First-principles data

Sn_W point defect in suspended monolayer 2H-WSe₂; rev-vdW-DF2 (remark: such values missed their lab check); transition level above valence band (+1/0) 0.02 eV; transition level below conduction band (+1/0) 1.58 eV; transition level relative to the vacuum level (+1/0) -5.29 eV; transition level above valence band (0/-1) 0.80 eV; transition level below conduction band (0/-1) 0.79 eV; transition level relative to the vacuum level (0/-1) -4.51 eV
F on Se's site in free-standing monolayer 1T-SnSe2; HSE06 (remark: depends on the cell's size; such values missed their lab check); transition level above valence band (0/-1) 1.76 eV; transition level below conduction band (0/-1) -0.23 eV; transition level relative to the vacuum level (0/-1) -4.82 eV
S on W's site in free-standing monolayer WS2 (2H) under 2% biaxial compression; dielectric-dependent range-separated hybrid r2SCAN (remark: such values missed their lab check); transition level above valence band (+1/0) 0.55 eV; transition level below conduction band (+1/0) 2.57 eV; transition level relative to the vacuum level (+1/0) -5.81 eV; transition level above valence band (0/-1) 1.84 eV; transition level below conduction band (0/-1) 1.28 eV; transition level relative to the vacuum level (0/-1) -4.52 eV
zincblende GaP, H substitutional on P (HP); DD-RSH-CAM; transition level above valence band (+2/0) 0.79 eV; transition level below conduction band (+2/0) 1.52 eV
substitutional nitrogen impurity (N_O) in an amorphous oxide of Ga and Zn in the atomic ratio 5:1, O site originally coordinated by three Ga atoms at 1.87, 1.93 and 1.95 Å; r2SCAN (remark: a learned potential made the glass; not checked against measurements, and a related check on crystals missed; one site in one model); transition level above valence band (+1/-1) 0.96 eV
Re on Zr's site in free-standing monolayer ZrNCl (β); r2SCAN+rVV10 + spin-orbit coupling (remark: depends on the cell's size; such values missed their lab check); transition level above valence band (-1/-2) 3.42 eV; transition level below conduction band (-1/-2) -1.22 eV; transition level relative to the vacuum level (-1/-2) -3.53 eV
β-N₄Si₃ in P6₃/m, No. 176, H–P complex (Hᵢ–P_Si), net magnetization 0 μB (q = 0), 1 μB (q = -1); HSE06 (remark: it has rearranged away from the named sites; one charge is never the lowest (negative U)); transition level above valence band (0/-1) 4.49 eV; transition level below conduction band (0/-1) 1.27 eV
Au adatom on a freestanding InSe monolayer; r2SCAN+rVV10 (remark: such values missed their lab check); transition level above valence band (+1/0) 1.08 eV; transition level below conduction band (+1/0) 0.99 eV; transition level relative to the vacuum level (+1/0) -5.19 eV; transition level above valence band (0/-1) 1.79 eV; transition level below conduction band (0/-1) 0.28 eV; transition level relative to the vacuum level (0/-1) -4.47 eV
4H-CSi, H interstitial (Hᵢ), total magnetic moment 1 μB for q = 0 and 0 μB for q = -1, metastable configuration at q = -1; DD-r2SCAN (remark: one charge is never the lowest (negative U)); transition level above valence band (0/-1) 1.36 eV; transition level below conduction band (0/-1) 2.15 eV
Al₇GaN₈ in Cm, No. 8, Mo interstitial (Moᵢ), alloy with an ordered atomic arrangement; HSE06 (remark: a lower state may be missing; less sure for a partly filled d or f shell; the host's gap may be too narrow; this method missed its lab check); transition level above valence band (+3/+2) 1.77 eV; transition level below conduction band (+3/+2) 3.46 eV; transition level above valence band (+2/+1) 2.66 eV; transition level below conduction band (+2/+1) 2.57 eV; transition level above valence band (+1/0) 3.68 eV; transition level below conduction band (+1/0) 1.55 eV
Na_Sn point defect in suspended monolayer 1T-SnS₂; HSE06 (remark: the same atoms are lower as another defect; such values missed their lab check); transition level above valence band (0/-1) 1.60 eV; transition level below conduction band (0/-1) 0.92 eV; transition level relative to the vacuum level (0/-1) -5.84 eV
cristobalite-like GeSe₂ in I-42d, No. 122, B substitutional on Ge (BGe); DD-RSH-CAM (remark: this method missed its lab check); transition level above valence band (+1/-1) 0.64 eV; transition level below conduction band (+1/-1) 2.24 eV
anatase TiO2 in I41/amd, Cr on Ti's site; HSE06 (remark: less sure for a partly filled d or f shell; the host's gap is unsure; this method missed its lab check); transition level above valence band (+1/0) 1.21 eV; transition level below conduction band (+1/0) 2.48 eV; transition level above valence band (0/-1) 1.81 eV; transition level below conduction band (0/-1) 1.87 eV
monoclinic HfO₂, Rh substitutional on Hf (RhHf), net magnetization 3 μB (q = +2), 2 μB (q = +1); r2SCAN (remark: the same atoms are lower as another defect; the spin is unsure; one charge would lose its carrier to a band; the host itself traps this carrier about as well; this method missed its lab check); transition level above valence band (+2/+1) -0.12 eV; transition level below conduction band (+2/+1) 4.71 eV
Te-site Cl in free-standing GaTe single layer; HSE06 (remark: such values missed their lab check); transition level above valence band (+1/0) 1.42 eV; transition level below conduction band (+1/0) 0.76 eV; transition level relative to the vacuum level (+1/0) -4.31 eV; transition level above valence band (0/-1) 1.71 eV; transition level below conduction band (0/-1) 0.46 eV; transition level relative to the vacuum level (0/-1) -4.02 eV
an extra Ga atom in hydrogenated amorphous silicon carbonitride (SiCN:H) with 21% H, mean over cells' lowest sites; r2SCAN+rVV10 on r2SCAN geometries (remark: not checked against measurements; the glass is a bond-switching model; the guest binds to a flaw of the glass in some cells); transition level above valence band (+3/+1) 0.24 eV; transition level above valence band (+1/0) 1.55 eV
O at an interstitial site in amorphous In-Ga-Zn oxide (In:Ga:Zn = 2:1:1 at. ratio), at a site where it rests at charge 0 as a peroxide ion, with O bonded to In at 2.19 Å, In at 2.19 Å, and O bonded to Zn at 1.94 Å, Zn at 2.04 Å; HSE06 (remark: a learned potential made the glass; not checked against measurements, and a related check on crystals missed; one site in one model); transition level above valence band (0/-2) 1.43 eV
cubic O₃Y₂, Sn substitutional on Y (SnY), ground-state structure at each charge state q; HSE06 (remark: not checked against measurements); transition level above valence band (+1/-1) 4.04 eV; pressure coefficient of the transition level's height above the valence band (+1/-1) 50 meV/GPa; pressure coefficient of the transition level's depth below the conduction band (+1/-1) -21 meV/GPa
Al₇BN₈ in Cm, No. 8, Ge substitutional on Al (GeAl), ordered alloy, Wyckoff position 4b, coordinated by 4 N at an average distance of 1.88 Å; HSE06 (remark: a lower state may be missing; the host's gap may be too narrow; this method missed its lab check); transition level above valence band (+1/-1) 4.02 eV; transition level below conduction band (+1/-1) 1.04 eV
free-standing 2H-MoSe₂ monolayer with an adsorbed Sb atom; dielectric-dependent range-separated hybrid r2SCAN (remark: such values missed their lab check); transition level above valence band (+1/0) 0.72 eV; transition level below conduction band (+1/0) 1.72 eV; transition level relative to the vacuum level (+1/0) -5.27 eV; transition level above valence band (0/-1) 2.28 eV; transition level below conduction band (0/-1) 0.16 eV; transition level relative to the vacuum level (0/-1) -3.71 eV
O-site N in free-standing SnO single layer; rev-vdW-DF2 (remark: such values missed their lab check); transition level above valence band (+1/0) -0.06 eV; transition level below conduction band (+1/0) 3.10 eV; transition level relative to the vacuum level (+1/0) -5.64 eV; transition level above valence band (0/-1) 1.02 eV; transition level below conduction band (0/-1) 2.02 eV; transition level relative to the vacuum level (0/-1) -4.56 eV
α-GeTe, Cl interstitial (Clᵢ); r2SCAN+rVV10 with HSE06 band edges + a hydrogenic model with r2SCAN's band mass (remark: a lower state may be missing; the guest may have taken a host atom's site; spin-orbit coupling matters here, and is left out; this method missed its lab check); transition level above valence band (0/-1) 0.00 eV; transition level below conduction band (0/-1) 0.72 eV
baddeleyite (O₂Zr), Re substitutional on Zr (ReZr), ground-state structure at each charge state q; HSE06 (remark: not checked against measurements); transition level above valence band (+1/0) 3.00 eV; pressure coefficient of the transition level's height above the valence band (+1/0) 30 meV/GPa; pressure coefficient of the transition level's depth below the conduction band (+1/0) -33 meV/GPa
bixbyite In₂O₃, In vacancy (VIn), 6-fold O-coordinated In site, mean distance 2.19 Å, total magnetic moment 1 μB for q = 0 and 0 μB for q = -1; DD-r2SCAN (remark: one charge is never the lowest (negative U)); transition level above valence band (0/-1) 2.59 eV; transition level below conduction band (0/-1) 0.93 eV